| Compound | Functional | Adsorption energy of the last O atoms [eV] | Mean O adsorption energy [eV] |
|---|---|---|---|
| O_ads on Ru(0001) covered with one monolayer of Pt and then dosed with 1 L of O2 at 350 K | BEEF-vdW (VASP) | -0.305 | -0.247 |
| atomic oxygen on the Nb(110) surface following a 3 L O2 exposure at 350 K | PET-MAD (a learned potential) | -5.06 | -5.72 |